Calculated properties

We ran harmonic transition-state theory on rev-vdW-DF2 on the decomposition of the NH adsorbate to H and N adatoms on molybdenum (321) (remark: this method missed its lab check on barriers) and found that its 200 °C forward rate constant, log10(k/s⁻¹) is 4.3, its 300 °C forward rate constant, log10(k/s⁻¹) is 5.8, its 400 °C forward rate constant, log10(k/s⁻¹) is 6.9 and its log10(k_rev/s⁻¹) at 300 °C, per site at unit coverages is 2.6.
We ran harmonic transition-state theory on rev-vdW-DF2 on the decomposition of adsorbed RuO(chd) to adsorbed RuO and adsorbed 1,3-cyclohexadiene on Ru(10-11) (chd: 1,3-cyclohexadiene) (remark: this method missed its lab check on barriers; the path may rise further; only an estimate, as no saddle converged) and found that its 200 °C forward rate constant, log10(k/s⁻¹) is 1.1, its 300 °C forward rate constant, log10(k/s⁻¹) is 3.2, its 400 °C forward rate constant, log10(k/s⁻¹) is 4.6 and its log10(k_rev/s⁻¹) at 300 °C, per site at unit coverages is 2.2.
We ran harmonic transition-state theory on RPBE//rev-vdW-DF2 on the reaction Ir(MeCp)(chd)* → Ir(cyclo[CH2CHCHCHCHCH])(MeCp)* + H* on Ir(211) (chd: 1,3-cyclohexadiene) (remark: DFT didn't follow the whole path) and found that its 200 °C forward rate constant, log10(k/s⁻¹) is 2.1, its 300 °C forward rate constant, log10(k/s⁻¹) is 4.0, its 400 °C forward rate constant, log10(k/s⁻¹) is 5.2 and its log10 of the reaction probability per gas-surface collision at 300 °C is 0.0.
We ran harmonic transition-state theory on rev-vdW-DF2 on the reaction Al(C2H5)2(CH3O)* → Al(C2H5)(CH3O)* + C2H5* on Al-terminated Al3Ta(110) (remark: this method missed its lab check on barriers; an earlier saddle may be higher; no saddle, and the path may rise further) and found that its 200 °C forward rate constant, log10(k/s⁻¹) is 12.3, its 300 °C forward rate constant, log10(k/s⁻¹) is 12.7, its 400 °C forward rate constant, log10(k/s⁻¹) is 13.0, its log10(k_rev/s⁻¹) at 300 °C, per site at unit coverages is 13.1 and its log10 of the reaction probability per gas-surface collision at 300 °C is 0.0.
We ran harmonic transition-state theory on RPBE//rev-vdW-DF2 on the reaction AlFI* → AlF* + I* on Al/Ir-terminated IrAl(110) (remark: DFT didn't follow the whole path) and found that its 200 °C forward rate constant, log10(k/s⁻¹) is 10.5, its 300 °C forward rate constant, log10(k/s⁻¹) is 10.8, its 400 °C forward rate constant, log10(k/s⁻¹) is 11.0 and its log10(k_rev/s⁻¹) at 300 °C, per site at unit coverages is 6.9.
We ran harmonic transition-state theory on r2SCAN+rVV10//rev-vdW-DF2 on the reaction NHN* → NH* + N* on Hf/N-terminated HfN(100) (remark: the same calculation in rev-vdW-DF2 missed its lab check on barriers; the program warned about an electronic state; only an estimate, as no saddle converged) and found that its 200 °C forward rate constant, log10(k/s⁻¹) is 2.0, its 300 °C forward rate constant, log10(k/s⁻¹) is 4.0, its 400 °C forward rate constant, log10(k/s⁻¹) is 5.4 and its log10(k_rev/s⁻¹) at 300 °C, per site at unit coverages is 1.6.
We ran harmonic transition-state theory on RPBE//rev-vdW-DF2 on CH3NC(CH2)NCH2(ads) → CH3NCCH2(ads) + CH2N(ads) on RhSi(011) with Si termination, MnP structure type, axes b < a < c and found that its 200 °C forward rate constant, log10(k/s⁻¹) is 8.4, its 300 °C forward rate constant, log10(k/s⁻¹) is 9.5, its 400 °C forward rate constant, log10(k/s⁻¹) is 10.2 and its log10(k_rev/s⁻¹) at 300 °C, per site at unit coverages is 2.9.
When the reaction Rh(EtCp)(chd)* + O* → Rh(cyclo[C(CHCH3)CHCHCHCH])(chd)* + OH* on Rh(211) (chd: 1,3-cyclohexadiene) is calculated with harmonic transition-state theory on optB88-vdW//rev-vdW-DF2 (remark: the same calculation in rev-vdW-DF2 missed its lab check on barriers), the lg(kf/s⁻¹) at 200 °C, site-normalised, unit coverages is -12.1, the lg(kf/s⁻¹) at 300 °C, site-normalised, unit coverages is -7.6, the lg(kf/s⁻¹) at 400 °C, site-normalised, unit coverages is -4.4 and the log10(k_rev/s⁻¹) at 300 °C, per site at unit coverages is -20.0.
We ran harmonic transition-state theory on r2SCAN+rVV10//rev-vdW-DF2 on the reaction Ti(N(CH3)2)2(Cp)* → Ti(N(CH3)2)2* + (Cp)* on N/Ti-terminated TiN(100) (remark: the same calculation in rev-vdW-DF2 missed its lab check on barriers; DFT didn't follow the whole path) and found that its 200 °C forward rate constant, log10(k/s⁻¹) is 2.4, its 300 °C forward rate constant, log10(k/s⁻¹) is 4.5, its 400 °C forward rate constant, log10(k/s⁻¹) is 6.0 and its log10(k_rev/s⁻¹) at 300 °C, per site at unit coverages is 9.2.
We ran harmonic transition-state theory on optB88-vdW//rev-vdW-DF2 on the surface dissociation step RhCl3* + * → RhCl2* + Cl* on Al/Rh-terminated RhAl(110) (remark: the same calculation in rev-vdW-DF2 missed its lab check on barriers; it probably has a faster way to split) and found that its 200 °C forward rate constant, log10(k/s⁻¹) is 12.0, its 300 °C forward rate constant, log10(k/s⁻¹) is 12.1, its 400 °C forward rate constant, log10(k/s⁻¹) is 12.2, its log10(k_rev/s⁻¹) at 300 °C, per site at unit coverages is 4.4 and its log10 of the reaction probability per gas-surface collision at 300 °C is 0.0.
We ran harmonic transition-state theory on rev-vdW-DF2 on the reaction AlH(N(CH3)2)* → AlH* + N(CH3)2* on Al-terminated θ-CuAl2(001) (remark: this method missed its lab check on barriers; the surface itself rearranges) and found that its 200 °C forward rate constant, log10(k/s⁻¹) is 3.4, its 300 °C forward rate constant, log10(k/s⁻¹) is 5.2, its 400 °C forward rate constant, log10(k/s⁻¹) is 6.5 and its log10(k_rev/s⁻¹) at 300 °C, per site at unit coverages is 7.8.
When the decomposition of surface-bound SiCl(CH3)2 to surface-bound Si(CH3)2 and chlorine adatom on Co(0001) is calculated with harmonic transition-state theory on RPBE//rev-vdW-DF2, the 200 °C forward rate constant, log10(k/s⁻¹) is 11.5, the 300 °C forward rate constant, log10(k/s⁻¹) is 11.6, the 400 °C forward rate constant, log10(k/s⁻¹) is 11.7 and the log10(k_rev/s⁻¹) at 300 °C, per site at unit coverages is 8.7.